{"formula": "MgAl3", "sg": "P4/mmm, no. 123", "case": "spin-orbit: if heavy", "xc": "isotropic Eliashberg theory in r2SCAN", "superconducting critical temperature T_c from the isotropic Eliashberg equations [K]": 0.6}
{"formula": "SnAs2", "sg": "Pnnm, no. 58", "case": "spin-orbit: if heavy", "xc": "Eliashberg theory (on r2SCAN's linear response, with PBEsol's spin-orbit correction)", "superconducting critical temperature T_c from the isotropic Eliashberg equations [K]": 0.3, "T_c (anisotropic Eliashberg, r2SCAN, any SOC correction included) [K]": 0.4, "electron-phonon mass enhancement parameter λ": 0.44, "ω_log (r2SCAN, with any SOC correction) [meV]": 10.8, "r2SCAN electronic specific heat coefficient γ, including any spin-orbit correction [mJ/(mol K²)]": 3.20, "London magnetic penetration depth of the defect-free crystal (r2SCAN plus any SOC correction) [nm]": 62}
{"formula": "La5Ni2Al3", "sg": "Cmcm, no. 63", "xc": "isotropic Eliashberg theory in r2SCAN", "superconducting critical temperature T_c from the isotropic Eliashberg equations [K]": 4.5}
{"formula": "ScCoB4", "sg": "Cmmm, no. 65", "case": "spin-orbit: if heavy", "xc": "isotropic Eliashberg theory in r2SCAN", "superconducting critical temperature T_c from the isotropic Eliashberg equations [K]": 0.0}